Q: What does r²SCAN+rVV10, with faces that a learned potential relaxed and DFT didn't give for orthorhombic Bi2Se3?
A: The formation energy of a 5 nm particle, from slabs that a learned potential relaxed and DFT didn't is -0.341 eV per atom.